HISS run on F on O's site in amorphous InGaZnO4 of low density (5.53 g/cm³), at an O site originally bonded to Ga at 1.90 Å, In at 2.25 Å, In at 2.25 Å, In at 2.32 Å, Fermi level at the conduction band minimum, against ½F2 and ½O2 (remark: a learned potential made the glass; not checked against measurements; one site in one model; includes a lasting rearrangement of the glass; a lower form of another sort isn't counted) finished: formation energy (charge -1) = 0.40 eV
optB88-vdW//rev-vdW-DF2 run on H* on Ru(0001) with 10.1 pre-adsorbed O* per nm², 1.59 nm² of surface per periodic cell (remark: the same calculation in rev-vdW-DF2 missed its lab check on clean surfaces) finished: formation energy (against H2(g)) = -0.24 eV
r²SCAN+rVV10//rev-vdW-DF2 run on CHOH adsorbed on CH2CHCH2-precovered Mo(110) with 2.7 CH2CHCH2 per nm², 1.12 nm² of surface per periodic cell (remark: the same calculation in rev-vdW-DF2 missed its lab check on clean surfaces; an adsorbed state may be short-lived) finished: formation energy (against CH4(g), H2O(g) and H2(g)) = 1.18 eV, change in adsorption energy from the clean surface (positive if weaker) = 0.15 eV
optB88-vdW//rev-vdW-DF2 run on CH3N(C)CH2CNCH2/Co(0001) (remark: the same calculation in rev-vdW-DF2 missed its lab check) finished: formation energy (against CH4(g), NH3(g) and H2(g)) = 5.89 eV
rev-vdW-DF2 run on HCO(ads) on IrAl(110) with Al/Ir termination (remark: this method missed its lab check) finished: formation energy (against CH4(g), H2O(g) and H2(g)) = 1.05 eV
r²SCAN+rVV10//rev-vdW-DF2 run on CH3C(C)CH2 on Si-terminated Mo5Si3(110) (remark: the same calculation in rev-vdW-DF2 missed its lab check) finished: formation energy (against CH4(g) and H2(g)) = 3.82 eV
optB88-vdW//rev-vdW-DF2 run on SiH2OH on Si-terminated Mo3Si(110) (remark: the same calculation in rev-vdW-DF2 missed its lab check) finished: formation energy (against H2O(g), SiH4(g) and H2(g)) = -1.78 eV
rev-vdW-DF2 run on TiNI3 adsorbed on N/Ti-terminated TiN(100) (remark: this method missed its lab check) finished: formation energy (against Ti(s), HI(g), NH3(g) and H2(g)) = -6.58 eV
r2SCAN run on one added water molecule (whole or as two hydroxyls) in amorphous In-Ga oxide (In:Ga = 1:2), at a site beside a void where it rests at charge 0 as two hydroxyls, with O bonded to Ga at 1.97 Å, In at 2.20 Å, In at 2.64 Å, and O bonded to Ga at 1.90 Å, Ga at 1.97 Å, Fermi level at the conduction band minimum, against water vapour (remark: a learned potential made the glass; not checked against measurements, and a related check on crystals missed; without dispersion; one site in one model) finished: formation energy (charge 0) = -1.12 eV
HISS run on interstitial O near the a-Al2O3/a-InGaZnO4 interface, depth of 1.5 Å in amorphous InGaZnO4 from interface 1, 1 O neighbor(s) in charge state +2, 1 Al and 1 Ga neighbor(s) in charge state -2, EF = E_VBM of a-InGaZnO4, referenced to molecular O2 (remark: one site in one model; not checked against measurements) finished: formation energy (charge +2) = -2.02 eV, formation energy (charge 0) = 1.67 eV
optB88-vdW//rev-vdW-DF2 run on Ir(cyclo[C(CHCH3)CHCHCHCH]) adsorbed on Si-terminated IrSi(011) (axes b < a < c) (remark: the same calculation in rev-vdW-DF2 missed its lab check) finished: formation energy (against Ir(s), CH4(g) and H2(g)) = 5.74 eV
RPBE//rev-vdW-DF2 run on atomic Ni adsorbed on Al/Ni-terminated NiAl(110) precovered with 6.4 CH per nm², 0.94 nm² cell (remark: the same calculation in rev-vdW-DF2 missed its lab check on clean surfaces; the layer rearranges into a lower form than its reference) finished: formation energy (against Ni(s)) = 0.24 eV, change in adsorption energy from the clean surface (positive if weaker) = -0.63 eV
optB88-vdW//rev-vdW-DF2 run on chain-C6 adsorbed on Ni-terminated δ-Ni2Si(100) (axes b < a < c), chain-C6: a chain of bare carbon atoms (remark: the same calculation in rev-vdW-DF2 missed its lab check) finished: formation energy (against CH4(g) and H2(g)) = 11.27 eV
rev-vdW-DF2 run on CCHCHCHCO/Rh(111) (remark: this method missed its lab check) finished: formation energy (against CH4(g), H2O(g) and H2(g)) = 5.01 eV
r²SCAN+rVV10//rev-vdW-DF2 run on cyclo[CH(SiCl)CHCHCHCH] on Si-terminated tetragonal MoSi2(112) (remark: the same calculation in rev-vdW-DF2 missed its lab check; the surface itself rearranges) finished: formation energy (against HCl(g), SiH4(g), CH4(g) and H2(g)) = 4.17 eV
HSE06 (relaxed in HSE06) run on F_O in amorphous In-Ga-Zn-O (In:Ga:Zn = 1:1:4), EF = EC, μ = ½E(F2) and ½E(O2), site with original d(O–Ga) = 1.86 Å, d(O–Zn) = 2.06 Å, d(O–In) = 2.09 Å (remark: a learned potential made the glass; not checked against measurements; one site in one model; may include the glass's own relaxation; includes a lasting rearrangement of the glass) finished: formation energy (charge -1) = 0.91 eV
optB88-vdW//rev-vdW-DF2 run on SiH2I on Si-terminated CoSi2(111) (remark: the same calculation in rev-vdW-DF2 missed its lab check) finished: formation energy (against SiH4(g), HI(g) and H2(g)) = -1.77 eV
r²SCAN+rVV10//rev-vdW-DF2 run on CHCH(CH)O/Ir(211) (remark: the same calculation in rev-vdW-DF2 missed its lab check) finished: formation energy (against CH4(g), H2O(g) and H2(g)) = 2.88 eV
DD-PBE0 run on a-In-Ga-O (In:Ga = 1:1) containing an F_i defect, fluoride site in the -1 state, F bound to 2 Ga (1.99, 2.07 Å), EF at the CB edge, ref. ½F2 (remark: a learned potential made the glass; not checked against measurements; one site in one model) finished: formation energy (charge -1) = -3.59 eV
DD-PBE0 run on F-for-O substitution in amorphous In-Zn oxide with 2 In to every 1 Zn, replacing O that was bonded to In at 2.13, 2.17, 2.18 and 2.24 Å, Fermi energy at the conduction band edge, with respect to ½F2 and ½O2 (remark: a learned potential made the glass; not checked against measurements; one site in one model) finished: formation energy (charge +1) = -1.32 eV
HSE06 run on O vacancy occupied by a single H atom in amorphous In-Ga-Zn-O (In:Ga:Zn = 1:1:2), 1 Ga and 2 Zn in the site's coordination shell, average of 3 such sites, electron chemical potential at the CBM, atomic references ½O2 and ½H2 (remark: a learned potential made the glass; not checked against measurements) finished: formation energy (charge +1) = 3.07 eV
HISS run on interstitial oxygen in amorphous indium gallium zinc oxide (In:Ga:Zn = 2:1:2), at a site where it rests at charge 0 as a peroxide ion, with O bonded to Zn at 1.99 Å, Zn at 1.99 Å, and O bonded to Zn at 1.96 Å, In at 2.24 Å, Fermi level at the conduction band minimum, against ½O2 (remark: a learned potential made the glass; not checked against measurements, and a related check on crystals missed; a single hole may be bound too weakly; one site in one model; a lower form of another sort isn't counted) finished: formation energy (charge -1) = 0.13 eV
r2SCAN run on interstitial H near the interface of amorphous ZrO2 on amorphous SiO2, 4.6 Å into the amorphous ZrO2 from interface 1, bonded to 1 O at charge +1, bonded to 3 Zr at charge -1, Fermi level at the VBM of amorphous ZrO2, against H2 molecules (remark: one site in one model; not checked against measurements) finished: formation energy (charge +1) = -2.92 eV
r²SCAN+rVV10//rev-vdW-DF2 run on AlHF on Al-terminated Al3Ta(110) (remark: the same calculation in rev-vdW-DF2 missed its lab check) finished: formation energy (against Al(s) and HF(g)) = -1.98 eV